Computed values

We ran PET-OMat-S (machine-learned potential) on Rb2LiBi in Cmcm (remark: without LO-TO splitting) and found that its highest-frequency Γ mode without LO–TO splitting is 392 cm^-1.
We ran r2SCAN on B-tantalum pentoxide (P = 6 GPa) and found that its lowest zone-center optical phonon frequency (negative if imaginary) is 87.36 cm^-1, its mean high-frequency relative permittivity is 5.211 and its n_avg (long-wavelength limit, mean over directions) is 2.283. In the lab, Ta2O5 (phase not stated) at ambient pressure shows an electronic permittivity of 4.84 (from refractive index squared) and a refractive index of 2.28 (at 400 nm).